Simulation summary

crystal	space group	system	method	remark	result
corundum (aluminum oxide)	-	substitutional Ir impurity at the Al site, charge +1, spin 1/2, about C3 symmetry, nucleus: Al with 6 O at 1.84 to 1.99 Å, 3.57 Å from the atom with the most spin, mean of 3 alike	PBEsol on HSE06 geometries	the isotropic part lacks core polarization	²⁷Al isotropic hyperfine coupling constant 2.13 MHz; ²⁷Al anisotropic hyperfine constant b (A∥ = a + 2b) 0.77 MHz
4H-silicon carbide	-	complex formed by N in an interstitial position and a substitutional S impurity at the C site, 4H polytype, charge -1, on the C site with 4 Si at 1.88 to 1.90 Å, atom: S with 4 Si at 2.08 to 2.28 Å and 1 N at 2.36 Å, part of the defect	PBEsol ΔSCF on r2SCAN geometries	such values missed their lab check, which had only other elements	S 2p core-level shift with respect to S_C in the +2 charge state -2.10 eV
originally adsorbate-free Si(111) in the (2×2) adatom/rest-atom reconstruction, with 3.9 Cl nm⁻² added by adsorption	-	removal of one surface atom as SiCl2(g), 1.53 nm² cell	HSE06//r2SCAN+rVV10	not checked against measurements; an upper bound	lowest-energy removal cost among the sites examined, any ligands taken off the surface 3.88 eV
HfO2	Pca21	Ti on Hf's site next to interstitial H, charge -2, spin 1/2, about C1 symmetry, nucleus: O with 2 Hf at 2.02 to 2.12 Å and 1 Ti at 2.12 Å, 2.12 Å from the atom with the most spin	r2SCAN on HSE06 geometries	the electron may be partly the host's own	¹⁷O quadrupole coupling constant 1.69 MHz; Voronoi spin population of the atom 0.016 electrons